Within GGA-PBEsol, quartz (silica) (space group No. 154) (uniaxially strained by -1% along [112̄0]) is found to have a lattice parameter a of 4.952 Å, a lattice parameter c of 5.457 Å, a ρ of 2.598 g cm⁻³, a ⟨d_NN⟩ of 1.621 Å, a min. Si–1NN distance of 1.620 Å and a longest Si–X distance (X = first-shell neighbor) of 1.625 Å. Experimentally, unstrained SiO2 (quartz, P3121) has a density of 2.6 g/cm³ (293 K). Experimentally, unstrained SiO2 (α-quartz, P3121) has a = 4.9, c = 5.397 Å (single crystal).
Ti3Ta2Nb2N7 (space group R3m) (at 12 GPa) was studied in GGA-PBE, where its lattice parameter a equals 3.020 Å, its lattice parameter c equals 52.74 Å, its ρ equals 9.438 g cm⁻³, its ⟨d_NN⟩ equals 2.133 Å, its min. Nb–1NN distance equals 2.174 Å and its longest Nb–X distance (X = first-shell neighbor) equals 2.210 Å.
lead iron tantalate (Pb₂FeTaO₆) (space group No. 25) ((010)-plane biaxial strain: +1%) was studied in GGA-PBE (remark: not the ground state), where its lattice parameter a equals 4.021 Å, its unit cell dimension b equals 8.198 Å, its lattice parameter c equals 4.107 Å, its ρ equals 9.165 g cm⁻³, its ⟨d_NN⟩ equals 2.047 Å and its min. Pb–1NN distance equals 2.455 Å.
In₄BrClI₂ (space group No. 8) (pressurized to 1 GPa) was studied in GGA-PBEsol, where its lattice parameter a equals 15.08 Å, its unit cell dimension b equals 4.477 Å, its lattice parameter c equals 9.034 Å, its ρ equals 5.596 g cm⁻³, its ⟨d_NN⟩ equals 3.043 Å and its min. In–1NN distance equals 2.915 Å.
WMoN₂ (space group No. 12) was studied in GGA-PBEsol, where its lattice parameter a equals 12.40 Å, its unit cell dimension b equals 2.830 Å, its lattice parameter c equals 7.520 Å, its ρ equals 12.93 g cm⁻³, its ⟨d_NN⟩ equals 2.158 Å and its cell angle beta (conventional cell) equals 116.0 °.
SnCd3Se2Te2 (space group C2/m) (-1% biaxial strain in the (001) plane) was studied in GGA-PBEsol, where its lattice parameter a equals 13.67 Å, its unit cell dimension b equals 4.140 Å, its lattice parameter c equals 7.260 Å, its ρ equals 7.150 g cm⁻³, its ⟨d_NN⟩ equals 2.847 Å and its min. Sn–1NN distance equals 2.948 Å.
Within GGA-PBEsol, WMo6 (space group Fmmm) (-1% biaxial strain in the (010) plane) is found to have a lattice parameter a of 3.101 Å, a unit cell dimension b of 4.473 Å, a lattice parameter c of 30.75 Å, a ρ of 11.83 g cm⁻³, a ⟨d_NN⟩ of 2.686 Å and a min. W–1NN distance of 2.698 Å.
Within rev-vdW-DF2, SnGe3S2Se2 (space group Pm) (+1.6% biaxial strain in the (001) plane) is found to have a lattice parameter a of 4.520 Å, a unit cell dimension b of 3.910 Å, a lattice parameter c of 10.82 Å, a ρ of 4.852 g cm⁻³, a ⟨d_NN⟩ of 2.535 Å and a min. Sn–1NN distance of 2.651 Å.
MgZn₂O₃ (space group No. 36) ((001)-plane biaxial strain: +3%) was studied in GGA-PBE, where its lattice parameter a equals 3.396 Å, its unit cell dimension b equals 17.55 Å, its lattice parameter c equals 5.096 Å, its ρ equals 4.441 g cm⁻³, its ⟨d_NN⟩ equals 2.019 Å and its min. Mg–1NN distance equals 2.012 Å.
Al₄PAs₂Sb (space group No. 160) was studied in GGA-PBE, where its lattice parameter a equals 4.098 Å, its lattice parameter c equals 40.28 Å, its ρ equals 3.491 g cm⁻³ and its ⟨d_NN⟩ equals 2.474 Å.
ZrW₂TiSi₄ (space group No. 6) ((001)-plane biaxial strain: +1.5%) was studied in GGA-PBE, where its lattice parameter a equals 4.999 Å, its unit cell dimension b equals 4.042 Å, its lattice parameter c equals 6.118 Å, its ρ equals 8.318 g cm⁻³, its ⟨d_NN⟩ equals 2.563 Å and its min. W–1NN distance equals 2.592 Å.
Within DFT-LDA, HfZr3Se8 (space group P-4m2) (at 1 GPa) is found to have a lattice parameter a of 4.534 Å, a lattice parameter c of 13.07 Å, a ρ of 6.698 g cm⁻³, a ⟨d_NN⟩ of 2.642 Å, a min. Hf–1NN distance of 2.634 Å and a longest Hf–X distance (X = first-shell neighbor) of 2.960 Å.
Within GGA-PBE, CoNiZnSn (space group No. 99) ((001)-plane biaxial strain: +2.4%) is found to have a lattice parameter a of 3.181 Å, a lattice parameter c of 5.609 Å, a ρ of 8.826 g cm⁻³, a ⟨d_NN⟩ of 2.630 Å, a min. Zn–1NN distance of 2.614 Å and a longest Zn–X distance (X = first-shell neighbor) of 3.181 Å.
GaBP₂ (space group No. 156) was studied in GGA-PBE, where its lattice parameter a equals 3.524 Å, its lattice parameter c equals 5.958 Å, its ρ equals 3.691 g cm⁻³ and its ⟨d_NN⟩ equals 2.090 Å.
Within GGA-PBE, YMnGe₃ (space group No. 65) is found to have a lattice parameter a of 4.136 Å, a unit cell dimension b of 22.41 Å and a lattice parameter c of 4.146 Å.
NaLiMo₂O₄ (space group No. 12) was studied in GGA-PBEsol, where its lattice parameter a equals 11.11 Å, its unit cell dimension b equals 2.812 Å, its lattice parameter c equals 5.070 Å, its ρ equals 6.047 g cm⁻³, its ⟨d_NN⟩ equals 2.090 Å and its cell angle beta (conventional cell) equals 97.60 °.
SnPbSTe (space group R3m) (at 6 GPa) was studied in rev-vdW-DF2, where its lattice parameter a equals 4.220 Å, its lattice parameter c equals 20.46 Å, its ρ equals 7.667 g cm⁻³, its ⟨d_NN⟩ equals 2.906 Å, its longest Pb–X distance (X = first-shell neighbor) equals 3.118 Å and its relative volume variation equals -9.613 %.
body-centered cubic molybdenum (pressurized to 10 GPa) was studied in GGA-PBEsol, where its lattice parameter a equals 3.096 Å, its ρ equals 10.74 g cm⁻³, its ⟨d_NN⟩ equals 2.681 Å, its min. Mo–1NN distance equals 2.681 Å, its longest Mo–X distance (X = first-shell neighbor) equals 2.681 Å and its relative volume variation equals -3.265 %. When Mo (Im-3m) at ambient pressure is measured, a = 3.15 Å. When Mo (bcc, Im-3m) at ambient pressure is measured, the density is 10.2 g/cm³ (298 K).
lithium bismuthate (LiBiO₃) (space group No. 167) was studied in GGA-PBEsol, where its lattice parameter a equals 5.395 Å, its lattice parameter c equals 14.22 Å, its ρ equals 7.335 g cm⁻³ and its ⟨d_NN⟩ equals 1.949 Å.
Within rev-vdW-DF2, AgGaTe2 (space group R3m) is found to have a lattice parameter a of 4.256 Å, a lattice parameter c of 19.39 Å, a ρ of 7.088 g cm⁻³ and a ⟨d_NN⟩ of 2.819 Å. As measured, AgGaTe2 (chalcopyrite, I-42d) has a density of 6.05 g/cm³ (X-ray).
Within GGA-PBE, Ca₆Ni₂Sn₇ (space group No. 12) is found to have a lattice parameter a of 14.21 Å, a unit cell dimension b of 4.610 Å, a lattice parameter c of 12.16 Å and a cell angle beta (conventional cell) of 93.60 °.
Ag₂InTaO₅ (space group No. 99) (pressurized to 5 GPa) was studied in r²SCAN, where its lattice parameter a equals 3.952 Å, its lattice parameter c equals 7.945 Å, its ρ equals 7.915 g cm⁻³, its ⟨d_NN⟩ equals 2.078 Å, its min. Ag–1NN distance equals 2.468 Å and its longest Ag–X distance (X = first-shell neighbor) equals 2.667 Å.
Within GGA-PBEsol, CdSnSb₂ (space group No. 160) is found to have a lattice parameter a of 4.622 Å, a lattice parameter c of 22.27 Å, a ρ of 5.739 g cm⁻³, a ⟨d_NN⟩ of 2.782 Å, a min. Sb–1NN distance of 2.731 Å and a longest Sb–X distance (X = first-shell neighbor) of 2.917 Å.
wurtzite beryllium oxide (space group No. 186) (uniaxially strained by +1.5% along [0001]) was studied in GGA-PBEsol, where its lattice parameter a equals 2.690 Å, its lattice parameter c equals 4.443 Å, its ρ equals 2.983 g cm⁻³, its ⟨d_NN⟩ equals 1.648 Å, its min. Be–1NN distance equals 1.648 Å and its longest Be–X distance (X = first-shell neighbor) equals 1.671 Å. Experiment gives unstrained BeO (alpha, hexagonal, P63mc) a density of 3 g/cm³. Experiment gives unstrained BeO (bromellite (zincite type), P63mc) a = 2.698, c = 4.377 Å (299 K, X-ray diffraction).